Simulation summary

In the lab, SiSeS (phase not stated) shows a density of 2.67 g/cm³ (orthorhombic, shock-synthesised, X-ray density). vdW-DF-cx gives SiSeS (P2$_1$/c) a ρ$_{calc}$ of 3.13 g/cm³ and a signed distance to the hull of all other phases (positive above) of 7 meV/atom. r²SCAN gives LaMoGe3 (P63/mmc) a ρ$_{calc}$ of 7.57 g/cm³, a signed distance to the hull of all other phases (positive above) of 10 meV/atom, a cohesion energy of 4.75 eV/atom and a total density of states (TDOS) at E$_F$ of 0.32 per eV per atom. r²SCAN+U gives Ba2MnO3 (C2/c) a ρ$_{calc}$ of 5.86 g/cm³ and a signed distance to the hull of all other phases (positive above) of -20 meV/atom. r²SCAN+U gives K$_2$Cu$_3$Ge$_4$SiO$_{14}$ (P$\bar{1}$) a ρ$_{calc}$ of 4.24 g/cm³ and a signed distance to the hull of all other phases (positive above) of 49 meV/atom. r²SCAN predicts that Nb$_8$AlC$_4$ (C2/m) has a ρ$_{calc}$ of 7.30 g/cm³, a signed distance to the hull of all other phases (positive above) of 63 meV/atom, a cohesion energy of 7.11 eV/atom and a total density of states (TDOS) at E$_F$ of 0.51 per eV per atom. HSE predicts that LaInO (P4/nmm) has a ρ$_{calc}$ of 6.23 g/cm³ and a signed distance to the hull of all other phases (positive above) of 43 meV/atom. r²SCAN gives K2PdC2 (P-3m1) a ρ$_{calc}$ of 2.91 g/cm³, a signed distance to the hull of all other phases (positive above) of -25 meV/atom and a cohesion energy of 4.27 eV/atom. r²SCAN predicts that Sc$_2$SbTe (R$\bar{3}$m) has a ρ$_{calc}$ of 5.51 g/cm³, a signed distance to the hull of all other phases (positive above) of 34 meV/atom, a cohesion energy of 4.45 eV/atom and a total density of states (TDOS) at E$_F$ of 0.53 per eV per atom. r²SCAN predicts that Sr5Ga3 (I4/mcm) has a ρ$_{calc}$ of 3.79 g/cm³, a signed distance to the hull of all other phases (positive above) of 12 meV/atom, a cohesion energy of 2.56 eV/atom and a total density of states (TDOS) at E$_F$ of 0.57 per eV per atom. r²SCAN predicts that RaGa$_4$O$_7$ (Pnma) has a ρ$_{calc}$ of 5.93 g/cm³, a signed distance to the hull of all other phases (positive above) of 12 meV/atom and a cohesion energy of 5.00 eV/atom. In the lab, Hf5Si3 (P63/mcm) shows a density of 10.83 g/cm³ (Mn5Si3 type). r²SCAN gives Hf5Si3 (P63/mcm) a ρ$_{calc}$ of 11.08 g/cm³, a signed distance to the hull of all other phases (positive above) of 37 meV/atom, a cohesion energy of 6.56 eV/atom and a total density of states (TDOS) at E$_F$ of 0.36 per eV per atom. GGA-PBEsol gives Zr$_2$CuSb$_3$ (P$\bar{4}$m2) a ρ$_{calc}$ of 7.90 g/cm³, a signed distance to the hull of all other phases (positive above) of 69 meV/atom and a total density of states (TDOS) at E$_F$ of 0.60 per eV per atom. r²SCAN+U gives CuCrTeO$_6$ (P2$_1$) a ρ$_{calc}$ of 5.95 g/cm³, a signed distance to the hull of all other phases (positive above) of 103 meV/atom and a total density of states (TDOS) at E$_F$ of 0.02 per eV per atom. r²SCAN predicts that TmPtAs (P63/mmc) has a ρ$_{calc}$ of 12.49 g/cm³, a signed distance to the hull of all other phases (positive above) of 26 meV/atom and a total density of states (TDOS) at E$_F$ of 0.20 per eV per atom. r²SCAN gives tetragonal TmB₂C₂ (P4/mbm, no. 127) a ρ$_{calc}$ of 7.27 g/cm³, a signed distance to the hull of all other phases (positive above) of -10 meV/atom and a total density of states (TDOS) at E$_F$ of 0.16 per eV per atom. r²SCAN predicts that Zr$_3$InN (Cmcm) has a ρ$_{calc}$ of 7.21 g/cm³, a signed distance to the hull of all other phases (positive above) of -52 meV/atom, a cohesion energy of 5.91 eV/atom and a total density of states (TDOS) at E$_F$ of 0.48 per eV per atom. r²SCAN+rVV10 gives PbGe3Se4 (Pm) a ρ$_{calc}$ of 6.21 g/cm³, a signed distance to the hull of all other phases (positive above) of 45 meV/atom and a cohesion energy of 3.57 eV/atom. r²SCAN+rVV10 gives Sr$_2$Pt$_3$ZnSi$_4$ (P$\bar{4}$m2) a ρ$_{calc}$ of 8.55 g/cm³, a signed distance to the hull of all other phases (positive above) of 2 meV/atom, a cohesion energy of 5.16 eV/atom and a total density of states (TDOS) at E$_F$ of 0.36 per eV per atom. r²SCAN gives MgInGaTe$_4$ (I$\bar{4}$) a ρ$_{calc}$ of 4.99 g/cm³, a signed distance to the hull of all other phases (positive above) of 0 meV/atom and a cohesion energy of 2.91 eV/atom. r²SCAN gives D022 HfAl$_3$ (I4/mmm) a ρ$_{calc}$ of 6.33 g/cm³, a signed distance to the hull of all other phases (positive above) of 14 meV/atom, a cohesion energy of 4.71 eV/atom and a total density of states (TDOS) at E$_F$ of 0.29 per eV per atom. r²SCAN predicts that SmMnSi$_2$ (Cmcm) has a ρ$_{calc}$ of 6.05 g/cm³, a signed distance to the hull of all other phases (positive above) of -11 meV/atom and a total density of states (TDOS) at E$_F$ of 0.28 per eV per atom. r²SCAN gives Pd(HF$_2$)F$_4$ (C2/c) a ρ$_{calc}$ of 3.85 g/cm³, a signed distance to the hull of all other phases (positive above) of 11 meV/atom and a cohesion energy of 2.72 eV/atom. r²SCAN predicts that Cu$_2$AlBS$_4$ (I$\bar{4}$) has a ρ$_{calc}$ of 3.76 g/cm³ and a signed distance to the hull of all other phases (positive above) of 11 meV/atom. r²SCAN gives Ba$_3$Lu$_4$O$_9$ (R3) a ρ$_{calc}$ of 8.07 g/cm³, a signed distance to the hull of all other phases (positive above) of -12 meV/atom and a cohesion energy of 6.55 eV/atom.